Computed values

When trigonal MnNiSbO₆ in No. 163 is calculated with r2SCAN+U, the formation enthalpy is -1.42 eV per atom.
We ran DFT (r2SCAN) on hexagonal Ga₆Pd₄Y in No. 187 and found that its formation enthalpy is -0.64 eV per atom.
We ran DFT (r2SCAN) on Sc12Fe6Sb in Im-3 and found that its formation enthalpy is -0.11 eV per atom.
We ran r2SCAN+U on monoclinic UInNa₂Br₈ in No. 10 and found that its formation enthalpy is -1.50 eV per atom.
We ran DFT (r2SCAN) on hexagonal In₄Zn₃ in No. 191 and found that its formation enthalpy is 0.07 eV per atom.
When monoclinic BiSrNaO₃ in No. 11 is calculated with DFT (r2SCAN), the formation enthalpy is -1.95 eV per atom.
When CoPt3 in R-3m is calculated with DFT (r2SCAN), the formation enthalpy is -0.08 eV per atom.
When Ta3B2P in P63/mmc is calculated with DFT (r2SCAN), the formation enthalpy is -0.85 eV per atom.
When tetragonal Pd₁₅MgSb₄ in No. 123 is calculated with DFT (r2SCAN), the formation enthalpy is -0.40 eV per atom.
We ran DFT (r2SCAN) on monoclinic FeZr₂As in No. 11 and found that its formation enthalpy is -0.69 eV per atom.
We ran r2SCAN+rVV10 on orthorhombic NbRb₃Po₂Se₂ in No. 42 and found that its formation enthalpy is -1.01 eV per atom.
When GdSb2O4I in P4/mmm is calculated with DFT (r2SCAN), the formation enthalpy is -2.01 eV per atom.
When monoclinic Zn₂Pd₄Ti₃ in No. 12 is calculated with DFT (r2SCAN), the formation enthalpy is -0.56 eV per atom.
When Sm2MnGa6 in Fm-3m is calculated with DFT (r2SCAN), the formation enthalpy is -0.62 eV per atom.
We ran r2SCAN+rVV10 on triclinic C₁₁H₁₅N₃O₄S in No. 2 and found that its formation enthalpy is -0.20 eV per atom.
When orthorhombic Pt₂RhFe in No. 65 is calculated with DFT (r2SCAN), the formation enthalpy is -0.23 eV per atom.
We ran DFT (r2SCAN) on trigonal PdCaIO₆ in No. 163 and found that its formation enthalpy is -1.10 eV per atom.
We ran DFT (r2SCAN) on hexagonal Al₅PtY₃ in No. 189 and found that its formation enthalpy is -0.80 eV per atom.
When tetragonal AlAgSc₂ in No. 123 is calculated with DFT (r2SCAN), the formation enthalpy is -0.37 eV per atom.
We ran DFT (r2SCAN) on tetragonal AuCuBa₂O₄ in No. 123 and found that its formation enthalpy is -1.75 eV per atom.
We ran r2SCAN+U on UTa3O10 in Fddd and found that its formation enthalpy is -3.29 eV per atom.
We ran r2SCAN+rVV10 on rhombohedral PmLiTe₂ in No. 166 and found that its formation enthalpy is -1.53 eV per atom.
We ran DFT (r2SCAN) on cubic AuPd₄Y in No. 216 and found that its formation enthalpy is -0.61 eV per atom.
When hexagonal ZnMnMg₁₄ in No. 187 is calculated with DFT (r2SCAN), the formation enthalpy is 0.02 eV per atom.